First-principles data

- RhPdZnBi (space group Cmcm): PBEsol K_0 142 GPa